First-principles data

## reaction Mo(acac)* + H* → Mo* + Hacac* on Mo(321), Hacac: acetylacetone (enol), acac: acetylacetonate
optB88-vdW//rev-vdW-DF2 results
remark: this method puts whole depositions too far uphill
reaction energy (each species adsorbed separately): 1.21 eV

## amorphous SiO2 with 4.1 OH per nm², reaction [C4H10O3P]* + Mo(cht)(CO)3 → [C4H10O3P]Mo(cht)(CO)2* + CO (Mo(cht)(CO)3 = tricarbonyl(cycloheptatriene)molybdenum) at a full inhibitor layer of butylphosphonic acid (bound by BuPO3H2 + OH* → PC4H10O3* + H2O; 3.4 per nm²), less one molecule per cell,, 1.45 nm² cell
optB88-vdW//r2SCAN+rVV10 results
remark: not checked against measurements; one patch of a glass that a learned potential made; the separated products may be too high; the slab has a lower form
reaction energy (from the separated reactants to the separated products): 0.19 eV

## reaction Mo(cyclo[CCHCHCHCHCH])* → Mo* + cyclo[CCHCHCHCHCH]* on Si-terminated hexagonal MoSi2(10-11)
rev-vdW-DF2 results
remark: this method puts whole depositions too far uphill
reaction energy (each species adsorbed separately): 1.39 eV

## the reaction TiCl2* + H* → TiCl* + HCl* on Si-terminated C49-TiSi2(021) (axes a < c < b)
rev-vdW-DF2 results
remark: this method puts whole depositions too far uphill
reaction energy (each species adsorbed separately): 1.34 eV

## the reaction CH3CH(CH3)NC(CH3)NC(CH2)CH3* → CH3CH(CH2)NC(CH3)NC(CH2)CH3* + H* on Cu(111)
optB88-vdW//rev-vdW-DF2 results
remark: not checked against measurements
reaction energy (each species adsorbed separately): 0.77 eV

## the reaction CH2CHNH2* → CH2CHNH* + H* on Al/Ni-terminated NiAl(110)
r2SCAN+rVV10//rev-vdW-DF2 results
remark: not checked against measurements
reaction energy (each species adsorbed separately): -0.31 eV

## reaction Ru(cymene)(chd)* + O* → Ru(cyclo[C(CH(CH2)(CH3))CHCHC(CH3)CHCH])(chd)* + OH* on Ru(10-15), chd: 1,3-cyclohexadiene, cymene: p-cymene
optB88-vdW//rev-vdW-DF2 results
remark: this method puts whole depositions too far uphill
reaction energy (each species adsorbed separately): 0.54 eV

## the reaction SiCH2CHCH2* → CH2CHCH2* + Si* on Ni-terminated δ-Ni2Si(100) (axes b < a < c)
rev-vdW-DF2 results
remark: not checked against measurements; the surface itself rearranges
reaction energy (each species adsorbed separately): 0.12 eV